{"formula": "elemental silicon", "case": "point defect Mn_Si, charge -1, spin 2, about Cs symmetry, nucleus: Si with 3 Si at 2.33 Å and 1 Mn at 2.43 Å, 2.43 Å from the atom with the most spin", "xc": "PBEsol on HSE06 geometries", "remark": "may be spin-contaminated; the isotropic part lacks core polarization", "isotropic part of the ²⁹Si hyperfine tensor [MHz]": 17.7, "silicon-29 dipolar hyperfine coupling constant (A∥ − A_iso)/2 [MHz]": -1.31}
{"formula": "germanium", "case": "point defect F_i, N_defect = 1e20 cm^-3, charge state -1, free-carrier scattering omitted", "xc": "r2SCAN + T-matrix and Boltzmann transport", "remark": "this method missed its lab check on dopants that give free carriers", "lattice thermal conductivity at 300 K with a boundary scattering length of 20 nm [W/m·K]": 7.54, "lattice thermal conductivity at 300 K with a boundary scattering length of 100 nm [W/m·K]": 15.6, "lattice thermal conductivity at 300 K with a boundary scattering length of 1000 nm [W/m·K]": 28.4}
{"formula": "one aluminum atom on a free-standing graphene sheet with a four-atom vacancy (a carbon atom and its three bonded neighbours removed)", "case": "where the adatom comes to rest", "xc": "r2SCAN+rVV10", "electrons lost by Al according to Bader charge analysis [e]": 0.83, "Hirshfeld moment on Al [μ_B]": 0.00, "total magnetic moment [μ_B]": 0, "minimum Al–C distance [Å]": 2.35}
{"formula": "adsorbed aniline on the bare (0001) surface of ruthenium", "case": "coverage 0.99 × 10¹⁴ cm⁻², molecular state", "xc": "vdW-DF2", "shortest bond length between an C atom of the adsorbate and an Ru atom of the surface [Å]": 2.35}
{"formula": "gaseous CoH(acac)", "case": "acac: acetylacetonate", "xc": "ωB97M-V//ωB97X-D3(BJ)", "multiplicity of the most stable spin state": 4}
{"formula": "(Al, Sb) co-doped anatase TiO2 (2 Al_Ti + 2 Sb_Ti in 8 f.u.)", "case": "most stable ordering identified (C2/m), optimized at zero stress", "xc": "DD-PBE0 on r2SCAN+rVV10 geometries", "remark": "not checked against measurements", "calculated Eg [eV]": 4.04}
{"formula": "amorphous In-Ga-Zn oxide (In:Ga:Zn = 2:1:1)", "case": "O atom (bonded to 1 In, 1 Ga and 2 Zn; 2.87 Å from the defect) at an O vacancy holding two H (charge +2; as one H on metal and a hydroxyl; the missing O was bonded to 1 In, 1 Ga and 1 Zn; nearest metals Ga at 1.8 Å, Zn at 2.1 Å, In at 2.1 Å, Ga at 3.0 Å and Zn at 3.6 Å)", "xc": "r2SCAN meta-GGA", "remark": "such values missed their lab check; a learned potential made the glass; includes a lasting rearrangement of the glass", "oxygen-17 quadrupolar coupling C_Q [MHz]": 2.66, "electric field gradient asymmetry parameter": 0.86}
{"formula": "O–Te pair (neutral atoms, isolated)", "case": "lowest electronic state found, unrestricted calculation", "xc": "scalar-relativistic LDA", "remark": "unlike r2SCAN's", "excess of α over β electrons at an interatomic distance of 0.45 Å": 0.00, "excess of α over β electrons at an interatomic distance of 0.5 Å": 0.00}
{"formula": "Al2SrGe2", "sg": "P-3m1, no. 164", "case": "DFT-r2SCAN optimised crystal structure", "xc": "r2SCAN+SOC + Boltzmann transport with a constant mean free path", "remark": "the same calculation in r2SCAN missed its lab check; its Fermi surface is small, so slight doping could change this greatly; it has a gap, or nearly one, in some functional, so may be no metal; the mean Hall coefficient's sign depends on the scattering that is assumed; so anisotropic that a polycrystal's value can lie far from the mean", "effective carrier density derived from the magnitude of the averaged Hall coefficient at 295 K [×10²² cm⁻³]": 0.0731, "Hall mobility per nm of mean free path at 295 K [cm² V⁻¹ s⁻¹]": 3.34}
{"formula": "amorphous InGaZnO4 surface with an OH density of 6.9 nm⁻²", "case": "reaction O-H* + O-SiH3* → (O)2SiH2* + H2 (later ligand exchange; following O-H* + SiH3(NiPr2) → O-SiH3* + HNiPr2; the grafted Si is bonded to one O of the surface), in-plane supercell area 1.16 nm²", "xc": "r2SCAN+rVV10", "remark": "one patch of a glass that a learned potential made", "ΔZPE‡ [eV]": -0.08}
{"formula": "bare TiN(100) slab", "case": "reaction [C6H13S]* + MoCl5 → Cl* + [C6H13S]MoCl4 at a full inhibitor layer of hexanethiol (bound by HexSH → C6H13S* + ½ H2; 5.6 per nm²), 1.78 nm² surface unit cell, gas-phase pressure of 10 Pa", "xc": "transition-state theory on r2SCAN+rVV10", "remark": "not checked against measurements; a higher saddle may lie on the way; from a constrained structure, not a true saddle; the adsorbed precursor is ionized, so this holds only at about one per cell; with estimated vibrations", "log10 of the net rate per site in s⁻¹ at 250 °C, for this reaction in the absence of competing ones": -15.2, "log10 of the net rate per site in s⁻¹ at 400 °C, for this reaction in the absence of competing ones": -12.2, "log10 of the net rate per site in s⁻¹ at 550 °C, for this reaction in the absence of competing ones": -10.3}
{"formula": "bare TiN(100) versus amorphous SiO2 with 4.1 OH per nm²", "case": "initial uptake of (cyclopentadienyl)indium after the inhibitor (dimethylamino)trimethylsilane (100 Pa; a layer with a one-molecule gap in each cell wherever it stays), gas-phase precursor at a pressure of 10 Pa", "xc": "transition-state theory on rev-vdW-DF2//r2SCAN+rVV10 (no better than guessing on published processes)", "remark": "this method missed its lab check on sticking probabilities; first steps on ideal surfaces, not a film's selectivity; one patch of a glass that a learned potential made; the limits are for a further step that takes 1 s or no time; the reference surface relaxed to a lower form; the slab has a lower form; this approach missed its lab check on selectivity; uptake on SiO2 may be too high; uptake on TiN(100) may be too low", "lower limit of log10(uptake rate on TiN(100) / uptake rate on SiO2) at 150 °C": 1.4, "lower limit of log10(uptake rate on TiN(100) / uptake rate on SiO2) at 250 °C": -1.3, "upper-bound log10 uptake-rate ratio TiN(100)/SiO2 at 150 °C": 4.8, "upper-bound log10 uptake-rate ratio TiN(100)/SiO2 at 250 °C": 3.8}
{"formula": "reconstructed, F-bearing fluorinated wurtzite ZnO(10-10) after substitution of F for O (1.5 O sites per nm², 2 F per site)", "case": "removal of one surface atom as ZnF2(g), 1.34 nm² slab cell", "xc": "r2SCAN+rVV10", "remark": "not checked against measurements; a rebuilt layer, which a real surface needn't reach; an upper bound", "lowest-energy removal cost among the sites examined, any ligands taken off the surface [eV]": 3.19}
{"formula": "the gas-phase reaction SbEt3 + H2O → SbEt2(OH) + C2H6", "xc": "CCSD(T)//PBE0-D3(BJ)", "remark": "not checked against measurements; the barrier from the reactants' complex may be much higher", "apparent enthalpy barrier of the single step at 298 K, relative to infinitely separated reactants [kJ/mol]": 193.9}
{"formula": "β-trisilicon tetranitride", "case": "point defect Ti_Si, charge -1, spin 1/2, about Cs symmetry, nucleus: N with 2 Si at 1.67 to 1.68 Å and 1 Ti at 1.93 Å, 1.93 Å from the atom with the most spin, mean of 2 alike", "xc": "r2SCAN on HSE06 geometries", "remark": "in a test radical the isotropic part was over 25% off the all-electron value", "¹⁴N Fermi contact hyperfine constant [MHz]": -3.16, "axial part b of the ¹⁴N hyperfine interaction (A∥ = a_iso + 2b) [MHz]": -0.72}
{"formula": "gaseous AlH2(NEt2)", "case": "name: (diethylamido)dihydridoaluminium", "xc": "binary-encounter-Bethe (BEB) theory on Hartree-Fock orbitals with an ωB97M-V threshold", "remark": "not checked against measurements", "total ionization cross section at an incident electron energy of 10 eV [Å²]": 0.293, "total ionization cross section at an incident electron energy of 12 eV [Å²]": 0.716, "total ionization cross section at an incident electron energy of 15 eV [Å²]": 2.24, "total ionization cross section at an incident electron energy of 20 eV [Å²]": 6.03, "total ionization cross section at an incident electron energy of 30 eV [Å²]": 11.5, "total ionization cross section at an incident electron energy of 50 eV [Å²]": 15.8}